Simulation summary

NiGaS2Cl2, nanosheet by LDA => D(E) averaged from about 0.4 eV below to about 0.4 eV above E_F 0.407 states/eV per atom, largest atomic spin magnetic moment 0.000 μ_B
orthorhombic ScNbSi2 in Pmn2_1, no. 31 by PBEsol => enthalpy of formation -0.81 eV per atom
gallite (CuGaS2), (110) surface plane, 7.6 Å film by PBE => E_surf 0.42 J m⁻²
trigonal Al3GaN4 in P3m1, no. 156 by PET-OMat-S (machine-learned potential) => volume per atom 10.9 Å³/atom